{"formula": "tetragonal As3NdNi4", "sg": "No. 123", "xc": "a learned potential, Reuss's bound at 300 K, on a structure that the potential relaxed and DFT didn't", "MLIP-predicted bulk modulus (Reuss average) at 300 K [GPa]": 126.7}
{"formula": "rhombohedral FeLiMn2O6", "sg": "No. 146", "xc": "PET-OMat, Reuss's bound at 300 K, on a structure that the potential relaxed and DFT didn't", "MLIP-predicted bulk modulus (Reuss average) at 300 K [GPa]": 137.4}
{"formula": "hexagonal Ga4NbNi4", "sg": "No. 194", "xc": "a learned potential, Reuss's bound at 300 K, on a structure that the potential relaxed and DFT didn't", "MLIP-predicted bulk modulus (Reuss average) at 300 K [GPa]": 144.3}
{"formula": "Li2Ti3CuBi3", "sg": "P63/mcm", "xc": "a learned potential, Reuss's bound at 300 K, on a structure that the potential relaxed and DFT didn't", "MLIP-predicted bulk modulus (Reuss average) at 300 K [GPa]": 67.8}
{"formula": "tetragonal BMgPd6Sn", "sg": "No. 129", "xc": "a learned potential, Reuss's bound at 300 K, on a structure that the potential relaxed and DFT didn't", "MLIP-predicted bulk modulus (Reuss average) at 300 K [GPa]": 159.7}
{"formula": "Zr5BeBi3", "sg": "P63/mcm", "xc": "a learned potential, Reuss's bound at 300 K, on a structure that the potential relaxed and DFT didn't", "MLIP-predicted bulk modulus (Reuss average) at 300 K [GPa]": 111.2}
{"formula": "orthorhombic P2S7Ti", "sg": "No. 43", "xc": "a learned potential, Reuss's bound at 300 K, on a structure that the potential relaxed and DFT didn't", "MLIP-predicted bulk modulus (Reuss average) at 300 K [GPa]": 10.2}
{"formula": "alpha-ThSi2-type LaSi2", "sg": "No. 141", "xc": "PET-MAD, Reuss's bound at 300 K (on a structure that the potential relaxed and DFT didn't)", "MLIP-predicted bulk modulus (Reuss average) at 300 K [GPa]": 64}
{"formula": "GdNi4B4", "sg": "P42/n", "xc": "a learned potential, Reuss's bound at 300 K, on a structure that the potential relaxed and DFT didn't", "MLIP-predicted bulk modulus (Reuss average) at 300 K [GPa]": 186.8}
{"formula": "Mg2Pd5HgTl2", "sg": "R-3m", "xc": "a learned potential, Reuss's bound at 300 K, on a structure that the potential relaxed and DFT didn't", "MLIP-predicted bulk modulus (Reuss average) at 300 K [GPa]": 116.9}
{"formula": "tetragonal HgK2Se4Si", "sg": "No. 121", "xc": "PET-OMAD, Reuss's bound at 300 K (on a structure that the potential relaxed and DFT didn't)", "MLIP-predicted bulk modulus (Reuss average) at 300 K [GPa]": 20}
{"formula": "tetragonal AlCa2LaO5", "sg": "No. 99", "xc": "PET-MAD, Reuss's bound at 300 K (on a structure that the potential relaxed and DFT didn't)", "MLIP-predicted bulk modulus (Reuss average) at 300 K [GPa]": 133}
{"formula": "monticellite (CaMgO4Si)", "sg": "No. 62", "xc": "a learned potential, Reuss's bound at 300 K, on a structure that the potential relaxed and DFT didn't", "MLIP-predicted bulk modulus (Reuss average) at 300 K [GPa]": 106.1, "lab value": "bulk modulus = 113 GPa (olivine, single crystal, 300 K, isothermal, K' fixed at 4, natural sample with minor Fe, high-pressure X-ray diffraction)"}
{"formula": "cubic AuLi6Zn", "sg": "No. 200", "xc": "a learned potential, Reuss's bound at 300 K, on a structure that the potential relaxed and DFT didn't", "MLIP-predicted bulk modulus (Reuss average) at 300 K [GPa]": 27}
{"formula": "CoSi3P4", "sg": "I-42m", "xc": "a learned potential, Reuss's bound at 300 K, on a structure that the potential relaxed and DFT didn't", "MLIP-predicted bulk modulus (Reuss average) at 300 K [GPa]": 110.7}
{"formula": "tetragonal CCoY", "sg": "No. 131", "xc": "PET-OMat, Reuss's bound at 300 K (on a structure that the potential relaxed and DFT didn't)", "MLIP-predicted bulk modulus (Reuss average) at 300 K [GPa]": 138}
{"formula": "hexagonal SbTc", "sg": "No. 194", "xc": "PET-OMAD, Reuss's bound at 300 K (on a structure that the potential relaxed and DFT didn't)", "MLIP-predicted bulk modulus (Reuss average) at 300 K [GPa]": 151}
{"formula": "cubic CoHoPd6", "sg": "No. 225", "xc": "a learned potential, Reuss's bound at 300 K, on a structure that the potential relaxed and DFT didn't", "MLIP-predicted bulk modulus (Reuss average) at 300 K [GPa]": 150.9}
{"formula": "orthorhombic B2NdRe2", "sg": "No. 70", "xc": "PET-OMat, Reuss's bound at 300 K (on a structure that the potential relaxed and DFT didn't)", "MLIP-predicted bulk modulus (Reuss average) at 300 K [GPa]": 165}
{"formula": "orthorhombic AgCaSb", "sg": "No. 62", "xc": "a learned potential, Reuss's bound at 300 K, on a structure that the potential relaxed and DFT didn't", "MLIP-predicted bulk modulus (Reuss average) at 300 K [GPa]": 55.5}
{"formula": "tetragonal CN2TaZr2", "sg": "No. 139", "xc": "PET-OMAD, Reuss's bound at 300 K (on a structure that the potential relaxed and DFT didn't)", "MLIP-predicted bulk modulus (Reuss average) at 300 K [GPa]": 235}
{"formula": "monoclinic Co2CrO6", "sg": "No. 12", "xc": "PET-OMat, Reuss's bound at 300 K (on a structure that the potential relaxed and DFT didn't)", "MLIP-predicted bulk modulus (Reuss average) at 300 K [GPa]": 144}
{"formula": "CaPrPdZn3", "sg": "Cm", "xc": "a learned potential, Reuss's bound at 300 K, on a structure that the potential relaxed and DFT didn't", "MLIP-predicted bulk modulus (Reuss average) at 300 K [GPa]": 58.7}
{"formula": "trigonal Cu3LiZn2", "sg": "No. 164", "xc": "PET-OMAD, Reuss's bound at 300 K, on a structure that the potential relaxed and DFT didn't", "MLIP-predicted bulk modulus (Reuss average) at 300 K [GPa]": 92.1}